We ran r²SCAN + Landauer transport on the molybdenum-containing Σ = 3 (112)[1-10] symmetrical tilt boundary in face-centred cubic Ir (on Ir sites, solute coverage 5.52 atoms/nm²) (remark: this method missed its lab check on pure metals' clean boundaries; the solute hardly binds there; the solute's site lies off the boundary plane; may not be converged) and found that its specific resistance added to the clean boundary's is 0.214 fΩ m², its specific resistance is 0.789 fΩ m², its mean electron reflection probability is 61.2 % and its Landauer conductance per area is 0.7757 ×10¹⁵ S/m².